DFT results

With r²SCAN+rVV10, we obtain for the point defect V_Ag^{0} (site 4 of 5) in Ag5In3 (space group P3m1, No. 156) (Ag-rich environment, 32 atoms per supercell) an energy of formation of 0.67 eV.

With DFT-HSE06, we obtain for the point defect V_Ge^{0} (site 6 of 6) in SnGe6Si (space group Cm, No. 8) (supercell size: 32 atoms, reference: pure elements) (remark: doubtful: it includes the strain energy of another functional's geometry) an energy of formation of 2.42 eV.

With DFT-r2SCAN, we obtain for the point defect V_Lu^{0} (11-fold site) in Lu4B3C4 (space group P2/m, No. 10) (supercell size: 44 atoms, reference: pure elements) (remark: doubtful: it includes the strain energy of another functional's geometry) an energy of formation of 6.17 eV.

Calculations on a neutral Al vacancy (4-fold site) in Sr2Zn4InAl3 (space group P-4m2) (30-atom cell, from the pure elements) with DFT-r2SCAN yield an energy of formation of 1.32 eV.

Calculations on the point defect V_Cd^{0} in a sheet of CdI2 (I-rich environment, 36 atoms per supercell) with DFT-HSE06 (remark: doubtful: it includes the strain energy of another functional's geometry) yield an energy of formation of 2.14 eV.

With DFT-HSE06, we obtain for the point defect V_Mg^{0} (next to 2 Bi and 10 Mg) in Mg8Bi (space group I4/mmm, No. 139) (Mg-rich environment, 72 atoms per supercell) (remark: doubtful: it includes the strain energy of another functional's geometry) an energy of formation of 0.54 eV.

With PET-OMat-S (machine-learned potential), we obtain for the point defect H_i^{0} in NiAg8 (space group I4/mmm, No. 139) (supercell size: 27 atoms, reference: pure elements) an energy of formation of 0.15 eV.

Calculations on the point defect V_Ge^{0} in BaInAuGe2 (space group I4mm, No. 107) (supercell size: 25 atoms, reference: pure elements) with PET-MAD-S 1.6 (machine-learned potential) yield an energy of formation of 0.47 eV.

Calculations on the point defect In_Al^{0} in In3AlAs4 (space group P3m1, No. 156) (supercell size: 32 atoms, reference: pure elements) with DFT-PBEsol yield an energy of formation of 0.33 eV.

Calculations on the point defect V_Te^{0} (site 1 of 3) in TaW3Se5Te3 (space group P3m1, No. 156) (supercell size: 48 atoms, reference: pure elements) with MACE-MPA-0 (machine-learned potential) (remark: doubtful: it includes the strain energy of another functional's geometry) yield an energy of formation of 1.56 eV.

Calculations on the point defect V_Cl^{0} in MgInCl3 (space group Pm-3m, No. 221) (supercell size: 40 atoms, reference: pure elements) with PET-OMat-S (machine-learned potential) yield an energy of formation of 3.11 eV.

With PET-OMAD-S (machine-learned potential), we obtain for the point defect In_Sb^{0} in In3SbSe2 (space group I4/mmm, No. 139) (supercell size: 30 atoms, reference: pure elements) an energy of formation of 0.35 eV.